Computed values

## Pb3MnTe4 (Pm-3m)
HSE06 hybrid DFT results
computed least direct gap: 0.41 eV

## As2Se3 (C2/m)
HSE06+D3 results
computed least direct gap: 1.08 eV
density: 5.76 g/cm³
energy above competing phases: -32 meV/atom
measured: As2Se3 (monoclinic, P21/c): density 4.85 g/cm³ (single crystal, 293 K); As2Se3 (phase not stated): smallest direct gap 2.2 eV (single crystal, optical absorption and photoconduction)